## ScHf3Ti2 (P-62m)
rMS-RPBEl results
cell volume per atom: 20.9 Å^3/atom

## Sn2Cd2Se3Te (Pm), on the lattice of Zn2Cd2Se3Te
DFT-PBEsol results
electronic DOS in a window of about ±0.2 eV centered on the Fermi energy: 0.082 states/eV per atom

## LuCuSe2 (R-3m)
DFT-PBEsol results
remark: without LO-TO splitting
highest phonon wavenumber at q = 0 (without LO–TO splitting): 326 cm^-1

## La2Sn3SiSb2 (Fmmm)
PET-OMat-S (machine-learned potential) results
G_VRH: 25.96 GPa
Hill Young's modulus EH: 67.56 GPa
maximum phonon frequency at Γ (simulation cell): 148.4 cm^-1
Poisson's ratio from the Hill-averaged bulk and shear moduli: 0.301
speed of sound (longitudinal, polycrystalline): 3.613 km/s
speed of sound (shear waves, polycrystal): 1.927 km/s